{"compound": "AgSbSe(111)", "space_group": "P1̄", "method": "r2SCAN+rVV10", "surface energy [J/m²]": 0.45}
{"compound": "SrMnRuO5", "space_group": "C2", "system": "(001) surface", "method": "r2SCAN", "remark": "may be polar", "surface energy [J/m²]": 0.54}
{"compound": "AlGaZnAs₂S(011̄4)", "space_group": "P3m1", "method": "r2SCAN", "surface energy [J/m²]": 0.71}
{"compound": "Cs4VS4", "space_group": "P42/nmc", "system": "(221) surface", "method": "r2SCAN+rVV10", "surface energy [J/m²]": 0.31}
{"compound": "NiCu₂Cl₆(102̄)", "space_group": "C2/m", "method": "r2SCAN+U", "surface energy [J/m²]": 0.10}
{"compound": "Ga₃Mn₂(001)", "space_group": "P4/mmm", "method": "r2SCAN", "surface energy [J/m²]": 1.17}
{"compound": "VZrNd₂O₆(113̄)", "space_group": "P2₁/c", "method": "r2SCAN", "surface energy [J/m²]": 1.38}
{"compound": "ZnPd₂Ni(213)", "space_group": "Fm3̄m", "method": "r2SCAN", "surface energy [J/m²]": 1.68}